DFT results

The reaction ZnCl2* → Zn vacancy + ZnCl2(g) at a top Zn atom (originally bonded to 5 F) on ZnF2(110) (1.65 nm² cell) was studied in rev-vdW-DF2//r2SCAN+rVV10 (remark: not checked against measurements; a state may be metastable), where its E_des of the etch product equals 2.43 eV.

The reaction Hf(CH3)* + 3 F* → Hf vacancy + HfF3(CH3)(g) at a top Hf atom (originally bonded to 6 F) on HfF4(100) surface (lateral cell area of 1.52 nm²) was studied in ωB97M-V//r2SCAN+rVV10 (remark: not checked against measurements), where its E_des of the etch product equals 3.63 eV.